Computed values

- the reaction SiF2CH3* → SiFCH3* + F* on Ru(0001): RPBE//rev-vdW-DF2 activation barrier relative to the adsorbed reactant 1.05 eV
- the aqueous reaction HBr + S(GeH3)(GeH2OH) → GeH2Br(OH) + SH(GeH3), undissociated molecules at 1 mol/L in pure water, no explicit solvent: r2SCAN-D4/SMD//B3LYP-D4 (remark: checked against only a few measurements) G(products) − G(reactants) at 25 °C -37.7 kJ mol⁻¹
- GaN, N antisite on the Ga site (N_Ga), charge +1, spin 1/2, about C3v symmetry, nucleus: Ga with 4 N at 1.87 to 1.96 Å, 3.51 Å from the atom with the most spin, mean of 3 alike: r2SCAN on HSE06 geometries ⁶⁹Ga nuclear quadrupole coupling eQV_zz/h -19.8 MHz, local spin population from Voronoi analysis 0.001 electrons
- In2O3 with an amorphous structure, In atom (bonded to 5 O; 3.07 Å from the defect) at interstitial H (charge -1; as H on metal; nearest metals In at 1.7 Å, In at 2.0 Å, In at 3.0 Å, In at 3.1 Å and In at 3.1 Å): r2SCAN meta-GGA (remark: not checked against measurements; a learned potential made the glass; usually not the lowest form at this charge; includes a lasting rearrangement of the glass; without the cell's charged background, about 0.2 eV higher per unit of positive charge; with the core hole its sign may differ) In 1s binding energy shift without final-state effects, relative to the In average in the defect-free film 0.04 eV, initial-state ΔBE(In 1s) vs. the same atom without the defect 0.00 eV
- gas-phase dissociative ionization e⁻ + SnMe(NH2) → Sn(NH2)⁺ + CH3 + 2 e⁻: PBE0-D3(BJ)//ωB97X-D3(BJ) (remark: not checked against measurements) thermochemical onset at 0 K 9.04 eV
- O vacancy near the interface of SiO2 on polar 4H-SiC surfaces, depth 5.0 Å in a-SiO2 from interface 1, on Si-face 4H-SiC (0001), site with 2 Si bonds: HISS (remark: one site in one model; the same calculation in HSE06 missed its lab check) U_eff = E(q+1) + E(q−1) − 2E(q) at q = +1 -1.29 eV
- alpha-Al2O3, complex formed by a C atom occupying an O lattice site and a C atom occupying an O lattice site (C_O–C_O), charge +2, atom: C with 1 C at 1.25 Å and 3 Al at 2.01 to 2.13 Å, part of the defect: r2SCAN ΔSCF (remark: such values missed their lab check; less sure, as charge may have moved towards the hole) C 1s XPS chemical shift vs. C on the Al site (q = +1) -7.00 eV, C 1s XPS shift due to final-state effects (referenced to carbon substituting for aluminum in the +1 charge state) -0.59 eV
- B-Ta2O5, Si atom occupying an O lattice site (Si_O), Wyckoff site 4e with 2 Ta neighbors at an average distance of 1.91 Å, under the growth conditions most favorable to the defect, Δμ_Si = -0.85 eV and Δμ_O = -4.1 eV relative to the elemental phases: r2SCAN with HSE06 band edges (remark: a lower state may be missing; not checked against measurements) formation energy (charge +4, Fermi level at VBM) -11.53 eV, formation energy (charge +2, Fermi level at VBM) -3.98 eV
- pristine rutile TiO2(110), etch step ClF3(g) → ClF2 (on 1 O) + F (on 1 Ti) (ClF3 breaking its Cl-F bond), surface area of 1.15 nm² per cell: r2SCAN+rVV10 (remark: not checked against measurements; no saddle was found; sensitive to the slab's thickness; the barrier from the intact adsorbed state is unknown) barrier height measured from the initial state of the reaction path 0.00 eV
- non-crystalline Ga-Zn oxide of metal composition Ga:Zn = 1:1, Zn atom (neighbours O at 1.93, 1.98, 1.99 and 2.04 Å; nearest metal Zn at 3.17 Å; 2.86 Å from the defect) at interstitial H (charge 0; as H on metal; nearest metals Zn at 1.7 Å, Zn at 2.4 Å, Ga at 2.6 Å, Zn at 2.9 Å and Ga at 3.0 Å): LAK on r2SCAN geometries (remark: a learned potential made the glass; this form is never the stable one in HSE06) s-orbital spin population in the atom's PAW sphere -0.001 electrons, atomic p spin population (PAW sphere) -0.001 electrons, d contribution to the atomic spin moment inside the PAW sphere 0.001 electrons
- clean NiSi(010) slab (Miller indices referred to the Pnma cell with b shortest), surface Si atom (bonded to 4 Ni and Si, and to O of the adsorbate; level with the adsorbate-free surface's top heavy atom) beside intact adsorbed H2O, adsorbate coverage of 0.89 per nm²: r2SCAN ΔSCF on r2SCAN+rVV10 geometries (remark: its lab check passed, but had no case like this; the thin slab distorts; the surface is metastable, as it has a lower form) Fermi-referenced Si 2p3/2 XPS binding energy calibrated to a single measured peak 100.06 eV, Si 2p3/2 binding energy shift relative to the substrate peak 0.50 eV, Si 2p3/2 core-level shift excluding final-state screening, relative to the same line of the substrate 0.40 eV, Si 2p3/2 XPS shift due to final-state effects, measured from the substrate's own peak 0.10 eV
- the gas-phase dissociative ionization e⁻ + RuF(NH2) → Ru(NH2)⁺ + F + 2 e⁻: ωB97M-V//ωB97X-D3(BJ) (remark: not checked against measurements) thermochemical onset at 0 K 12.24 eV
- aqueous oxidation of the Si-As bond of SiH2(OH)-AsH2 (a cluster model of arsenic-doped silicon) by H2O2, 3 additional explicit water molecules, 1 M etchant, stepwise oxidation: LC-ωPBE-D3(BJ)/SMD//B3LYP-D4 (remark: this method missed its lab check) Gibbs energy change ΔG for forming the prereaction complex from the separated reactants at 25 °C 22.2 kJ mol⁻¹, G_rel of the intermediate (adduct, 25 °C, separated reactants as reference) 72.6 kJ mol⁻¹, Gibbs energy of the second transition state relative to the separated reactants (As-O forms, Si-As breaks, O-O breaks and 2 H transfers, 25 °C) 113.9 kJ/mol, ΔG of the product complex vs. separated reactants (25 °C) -361.5 kJ mol⁻¹
- near-interfacial V_O defect with one N atom added, a-SiO2 on a-InGaZnO4, depth in a-InGaZnO4 = 3.3 Å, relative to interface 1: HISS (remark: one site in one model; a metastable level in HSE06; includes a wider rearrangement of the stack; its depth differs with its charge; the same calculation in HSE06 missed its lab check) +2/+1 CTL referenced to the VBM of amorphous InGaZnO4 1.63 eV
- clean 2×1-reconstructed Si(001) surface, band of the torsion of SiH2 bonded to Si (mixed with the motion of the slab's own bonds; the lower in wavenumber of 2 such; one mode per cell) at the reacting site after the step Si2H6(g) → Si2H5* + H* (at the two atoms of one dimer (bare Si and bare Ge)), in-plane cell area of 2.4 nm²: DFT (PBEsol) (remark: the product may have lower forms; less sure, as it couples to atoms that were held) ω_harm 311 1/cm
- polar orthorhombic (Pca21) Hf0.5Zr0.5O2 with La on 3.12% of the cation sites and Ta on 3.12% of the cation sites, zero stress, one Hf15Zr15LaTaO64 SQS supercell, coherent switching, oxygen moving across the cation planes, Pbcm pathway: HSE06 on r2SCAN+rVV10 geometries computed band-gap energy (at the transition state) 5.27 eV
- P21/c monoclinic phase of Hf0.5Zr0.5O2 with Sm dopants at 18.8% of cation sites and charge-neutralizing O vacancies at 4.69% of sites, 0 GPa, Hf13Zr13Sm6O61 quasirandom supercell, single configuration: HSE06 on r2SCAN+rVV10 geometries (remark: not checked against measurements; 4f levels left out) computed band-gap energy (counting any defect levels) 5.28 eV
- gaseous HfCl3(NHMe), name: trichloro(methylamido)hafnium: ωB97M-V without VV10//ωB97X-D3(BJ) (remark: not checked against measurements) mean electronic polarisability at zero frequency 15.2 Å³
- gaseous AsOCl3, name: trichlorooxoarsenic: ωB97X-D3(BJ) vibrational zero-point energy 0.213 eV, smallest harmonic wavenumber 153 1/cm, ω_max (harmonic) 1054 1/cm
- gaseous SiCl3(OAc), name: (acetato)trichlorosilane: binary-encounter-Bethe (BEB) theory on Hartree-Fock orbitals with an ωB97M-V threshold (remark: not checked against measurements) total ionization cross section at an incident electron energy of 12 eV 0.136 Å², total ionization cross section at an incident electron energy of 15 eV 1.19 Å², total ionization cross section at an incident electron energy of 20 eV 4.78 Å², total ionization cross section at an incident electron energy of 30 eV 10.6 Å², total ionization cross section at an incident electron energy of 50 eV 15.9 Å², total ionization cross section at an incident electron energy of 70 eV 17.3 Å²
- Al-doped polar orthorhombic Hf0.5Zr0.5O2 (Pca2₁) with Al on 6.25% of cation sites and charge-compensating vacancies on 1.56% of O sites, (001) film with ε_xx = ε_yy = -1% in the film plane, one quasirandom Hf15Zr15Al2O63 supercell, monodomain, index 1 for the long axis, index 3 for the polarization direction relative to fluorite: DFT (PBEsol) (remark: not checked against measurements) elastic constant C11 361 GPa, elastic constant C22 387 GPa, elastic constant C33 399 GPa, elastic constant C23 140 GPa, elastic constant C13 112 GPa, elastic constant C12 157 GPa
- CH2CO* → CH2C* + O* on Ni(111): RPBE//rev-vdW-DF2 (remark: not checked against measurements) reaction energy with each species adsorbed separately -0.41 eV
- surface step NbCl5* + SiCl3* → NbCl4* + SiCl4* on the silicon-terminated (10-12) face of NbSi2: r2SCAN+rVV10//rev-vdW-DF2 (remark: this method puts whole depositions too far uphill) reaction energy with each species adsorbed separately 0.37 eV
- monoclinic P21/c phase of Hf0.5Zr0.5O2 with 6.25 cat.% Al, a compensating O-vacancy site fraction of 1.56% and an uncompensated one of 1.56%, 0 GPa, Hf15Zr15Al2O62 quasirandom supercell, single configuration: r2SCAN+rVV10 (remark: not checked against measurements) arithmetic mean of the Voigt and Reuss bulk moduli 168 GPa, shear modulus G (VRH) 89 GPa